DFT results

According to DFT (r2SCAN), LaLuAl2O6 (No. 164) has a lattice constant a of 3.541 Å, a lattice constant c of 11.40 Å, a density of 6.221 g/cm³, a mean distance to the nearest neighbour of 1.939 Å, a shortest distance from Lu to its first shell of neighbours of 2.255 Å and a longest distance from Lu to its first shell of neighbours of 2.255 Å.

According to LAK, ordered Sr0.5Ca0.5SnO3 (No. 123) (remark: doubtful: it includes the strain energy of another functional's geometry) has a formation energy of -2.47 eV per atom.

At the DFT-PBEsol level, WReS2Te2 (P-6m2) shows a density of states within about 0.2 eV of the Fermi level of 0.423 states/eV per atom.

At the DFT-PBEsol level, Lu2SbBi (No. 166) shows a density of states within about 0.2 eV of the Fermi level of 0.156 states/eV per atom and a mean Fermi velocity of 7.536 10⁵ m/s.

According to PET-MAD-S 1.6 (machine-learned potential), TaNbC (No. 156) (-1.5% biaxial strain in the (0001) plane) has a volume of 13.7 Å³ per atom.

At the DFT (r2SCAN) level, InGaAl2N4 (P3m1) shows a mean electron effective mass of 0.21 electron masses.

At the HSE06@PBE level, a two-dimensional crystal of PbHgBr4 shows an ionization potential of 7.29 eV.

According to DFT (r2SCAN), Pd2PtNi5 (Cmmm) has a density of states within about 0.2 eV of the Fermi level of 1.206 states/eV per atom, a spin polarisation near the Fermi level of -76.49 % and a largest spin moment on one atom of 0.878 μB.